Computed values

According to HISS, a (010) slab of Mn2Co3Si (Cmmm, No. 65) (6.0 Å film) has a net spin moment of 2.06 Bohr magnetons per atom.

According to DFT-HSE06, a (001) slab of CeSF (P4/nmm, No. 129) (13.8 Å film) (remark: doubtful: the cells may be in different spin or electronic states, so their differences needn't come from the stated change) has a net spin moment of 0.33 Bohr magnetons per atom.

According to GAM, Ce2TeSeCl2 (P4mm, No. 99) has a net spin moment of 0.33 Bohr magnetons per atom.

According to DFT-HSE06, a (101) slab of BaMn2Bi2 (I4/mmm, No. 139) (8.6 Å film) (remark: not the ground state) has a net spin moment of 1.87 Bohr magnetons per atom.